Simulation summary

compound	symmetry	case	theory	distance between the Si-As neighbours that the load stretches most (at 0% shear strain) [Å]	distance between the Si-As neighbours that the load stretches most (at 1.4% shear strain) [Å]	distance between the Si-As neighbours that the load stretches most (at 3.5% shear strain) [Å]	distance between the Si-As neighbours that the load stretches most (at 7% shear strain) [Å]	distance between the Si-As neighbours that the load stretches most (at 10.5% shear strain) [Å]	distance between the Si-As neighbours that the load stretches most (at 14% shear strain) [Å]
Si	Fd-3m	ordered alloy with As on 1 of 32 Si sites, neutral Si31As cell of symmetry I-43m, in shear on (111) along [11-2], other stresses relaxed	r2SCAN	2.426	2.426	2.427	2.431	2.435	2.442